First-principles data

Within r2SCAN, monoclinic YNi11Si [C2/m] is found to have an average Bader volume of Y of 13.4 Å^3, an average Bader volume of Ni of 11.7 Å^3 and an average Bader volume of Si of 11.1 Å^3.